{"formula": "a-InGaZnO4 at a low density of 4.75 g/cm³", "case": "O atom (neighbours Zn at 1.91 Å (which has 3 O), In at 2.07 Å (5 O), In at 2.15 Å (3 O); 2.88 Å from the defect) at an O vacancy holding one H (charge 0; as H on metal; the missing O was bonded to 2 In, 1 Ga and 1 Zn; nearest metals Zn at 2.0 Å, Ga at 2.2 Å, In at 2.6 Å, In at 2.9 Å and Ga at 3.2 Å)", "xc": "r2SCAN", "remark": "a learned potential made the glass; this form is never the stable one in HSE06", "s contribution to the local spin moment in the PAW sphere [electrons]": 0.014, "α minus β p-electron population in the atom's PAW sphere [electrons]": 0.044}
{"formula": "amorphous InGaZnO_x (In/Ga/Zn molar ratio 5/1/6)", "case": "O atom (neighbours In at 2.09 Å (which has 5 O), In at 2.15 Å (6 O), In at 2.36 Å (5 O), In at 2.41 Å (5 O); 3.05 Å from the defect) at an O vacancy (charge +1; the missing O was bonded to 2 In and 2 Zn; nearest metals In at 2.0 Å, Zn at 2.0 Å, In at 2.5 Å, Zn at 2.7 Å and Zn at 3.1 Å)", "xc": "r2SCAN", "remark": "a learned potential made the glass; it may ionize in a larger cell; this form is never the stable one in HSE06", "s contribution to the local spin moment in the PAW sphere [electrons]": 0.010, "α minus β p-electron population in the atom's PAW sphere [electrons]": 0.031}